First-principles data

r2SCAN run on Mo at the fcc Rh Σ9 (114)[1-10] symmetric tilt GB, on an Rh site in the boundary plane, one solute per 1.23 nm² (remark: this method missed its lab check) finished: impurity segregation energy with respect to the substitutional position in bulk Rh (negative = attractive) = -0.04 eV
PBEsol run on P segregant at the O-terminated Rh(111)/SiO2(0001) coincidence interface (SiO2 as α-quartz), one impurity atom per 0.81 nm², near-coincidence match of 13:4 surface cells, in-plane rotation 13.9°, misfit accommodated by straining SiO2 -1.5% and -1.5% (remark: not checked against measurements; an idealized interface, with no sites tried inside the SiO2; a lower, rearranged form isn't counted; may depend strongly on the coverage) finished: E_seg,min (from a bulk Rh substitutional site, negative if bound) = -1.42 eV
r²SCAN+rVV10 run on Cu impurity at the coincidence-matched Rh(111)/bilayer-graphene heterointerface, substitution at the most compressed Rh site, coverage one solute per 0.81 nm², 13:16 surface-cell coincidence, twist 13.9°, graphene strained -1.6%/-1.6% (remark: not checked against measurements; an idealized interface, with no sites tried inside the graphene) finished: impurity segregation energy with respect to the substitutional position in bulk Rh (negative = attractive) = -0.19 eV